Computed values

In the lab, bulk InGaZnO4 (R-3m) shows a band gap of 3.5 eV (single crystal). At the DFT (LDA) level, the (11-20) surface of IGZO in #160 (d_slab = 6.6 Å) shows a computed band gap of 1.67 eV.